DFT results

freestanding Hf0.5Zr0.5O2 membrane with (111) faces and 5 cation layers, derived from the monoclinic P21/c polymorph, ordering: alternating Hf/Zr planes, surface substitution: O → 2 F, substitutions per face per cell: 2, cell area: 49 Å² | r2SCAN+rVV10 (remark: not checked against measurements) | mean bond length of F bound to 1 cation (at the face with the lower vacuum level): 1.91 Å | mean Bader charge of F bound to 1 cation (at the face with the lower vacuum level): -0.69 e | mean bond length of fluorine with 2 cation neighbours on the face of lower vacuum level E_vac: 2.14 Å | average Bader charge of F bonded to 2 cations at the surface with the lower vacuum level: -0.75 e | mean bond length of oxygen with 3 cation neighbours on the face of lower vacuum level E_vac: 2.12 Å | average Bader charge of O bonded to 3 cations at the surface with the lower vacuum level: -1.30 e
H-covered AlN(0001), reaction AlCl3(g) + H* → AlCl2* + HCl(g) (exchange with a surface group; the molecule's Cl atom bonds to the surface group's H atom, and the rest of the molecule stays on the surface) at a surface Al atom, H on three top atoms in four, 1.00 nm² cell | transition-state theory on HSE06-D3(BJ)//r2SCAN+rVV10 (remark: not checked against measurements; a higher saddle may lie on the way; a lower path may exist; the barrier may be largely the molecule's release from another site) | base-10 logarithm of the per-site rate (s⁻¹, per free site) of barrier crossing from the gas at 1 Torr and 1100 °C: 3.2 | base-10 logarithm of the per-site rate (s⁻¹, per free site) of barrier crossing from the gas at 1 Torr and 1350 °C: 3.0 | base-10 logarithm of the per-site rate (s⁻¹, per free site) of barrier crossing from the gas at 1 Torr and 1600 °C: 3.0 | log10 of the rate coefficient in s⁻¹ for crossing the barrier out of the adsorbed state at 1100 °C: 3.7 | log10 of the rate coefficient in s⁻¹ for crossing the barrier out of the adsorbed state at 1350 °C: 5.2 | log10 of the rate coefficient in s⁻¹ for crossing the barrier out of the adsorbed state at 1600 °C: 6.4
the Ti adatom on Si-terminated C54 TiSi2(111), ideal cut, with a the shortest axis and c the longest | DFT-PBEsol (remark: the same calculation in r2SCAN missed its lab check on pure metals' adatoms; a lower path may exist; uses lower magnetic states in which it wasn't relaxed; another, rearranged cut of this plane is lower; the path runs obliquely to this direction) | Em (∥ [-110]): 1.68 eV | activation energy for diffusion along [-110] (formation + migration), stoichiometric crystal at 300 °C: 3.02 eV | migration energy Em for motion across [-110]: 1.68 eV | Arrhenius activation energy for diffusion (formation + migration) at right angles to [-110], stoichiometric material at 300 °C: 3.02 eV
α-PbO2-type TiO2 with 2 Y for Ti and 1 W for Ti in 8 formula units, lowest arrangement found, stress-free | DFT (LDA) (remark: the same calculation in r2SCAN+rVV10 missed its lab check; the α-PbO2-type cell is partly reconstructed; these methods wrongly put other TiO2 phases below rutile; the α-PbO2-type cell's phonons weren't tested) | total energy referenced to the rutile polymorph: -250.8 meV per formula unit
the reaction SiF3* → SiF2* + F* on Si-terminated TaSi2(10-12) | RPBE//rev-vdW-DF2 (remark: the top lies below the separated reactants or products) | barrier height from the adsorbed reactant to the transition state: 0.26 eV
fcc Ir in Fm-3m, Ga on Ir's site next to a vacancy of Ir, in the lowest form on its migration path | DFT-PBEsol (remark: this method missed its lab check) | relaxation volume: -4.9 Å^3
Hf-substituted ZnO (P63mc, Zn-site dopant fraction 2.08%, dopant density 8.8×10²⁰ cm⁻³), neutral dopants in a periodic supercell, undoped r2SCAN lattice parameters, without SOC | LAK on r2SCAN geometries (remark: the same calculation in HSE06 missed its lab check) | c-axis optical effective mass of the undoped host at the same electron density in the rigid-band approximation: 0.508 m₀ | optical effective mass perpendicular to the c axis (undoped host, rigid bands, same electron concentration): 0.526 m₀
clean copper (111) surface, reaction [C5H9O2]* + HfCp(NMe2)3 → NMe2* + [C5H9O2]Hf(C5H5)(NMe2)2* (HfCp(NMe2)3 = (cyclopentadienyl)tris(dimethylamido)hafnium) at a full inhibitor layer of pivalic acid (bound by tBuCOOH → C5H9O2* + ½ H2; 3.4 per nm²), surface cell area 1.48 nm², p = 10 Pa | transition-state theory on r2SCAN+rVV10 (remark: not checked against measurements; a higher saddle may lie on the way; a surface atom is drawn up, over an unknown barrier; an unconfirmed saddle; with estimated vibrations) | log10 of the attempt frequency for reaction from the adsorbed state in s⁻¹ at 250 °C: 12.7 | log10 of the rate constant from the adsorbed state in s⁻¹ at 250 °C: -8.9
S-substituted SnO2 (P42/mnm, O-site dopant fraction x = 2.08%, N_S = 1.1×10²¹ cm⁻³), periodic array of neutral dopants, at the undoped r2SCAN lattice, site symmetry m, no spin-orbit coupling | LAK on r2SCAN geometries (remark: not checked against measurements; another form is close in energy, and other methods may prefer it) | change in CBM energy due to doping, with the host atom cores as reference: 0.111 eV | CBM spectral weight: 98 % | S contribution to the conduction band minimum: 1.4 %
wurtzite AlN with 33.3% Sc on the cation sublattice, ε = +1% (biaxial), (0001) film, Al32Sc16N48 SQS supercell, collective wurtzite-to-wurtzite inversion via the layered-hexagonal geometry | DFT (LDA) (remark: the same calculation in r2SCAN+rVV10 missed its lab check; real films switch at far lower fields) | ideal coercive field from the steepest point of the switching energy profile, forward: 13.9 MV/cm | homogeneous-switching coercive field from the path's steepest slope, backward: 13.9 MV/cm
RuCpEt(CO)2 adsorbed on TiN(111), with a full layer of O in the places of the next N, and H on one O in three, coverage 1.08 per nm², intact | vdW-DF2 (remark: not checked against measurements; an idealized termination) | adsorption energy E_ads (negative = exothermic): -0.78 eV
isolated neutral Rh–Ag diatomic system, lowest-energy state found, with respect to the isolated atoms | scalar-relativistic PBE0 (remark: not checked against measurements) | pair potential V(r) at r = 0.8 Å: 572.8 eV | pair potential V(r) at r = 0.9 Å: 344.0 eV | pair potential V(r) at r = 1 Å: 215.1 eV | pair potential V(r) at r = 1.1 Å: 138.5 eV | pair potential V(r) at r = 1.2 Å: 89.84 eV | pair potential V(r) at r = 1.3 Å: 58.13 eV